First-principles data

Task: estimate the PET-OMat-S (machine-learned potential) result for Al4HfZrN4 in #10 (remark: doubtful: it includes the strain energy of another functional's geometry).
Answer: energy of mixing from Al2ZrN2 and Al2HfN2 in the R-3m structure -1.055 meV/atom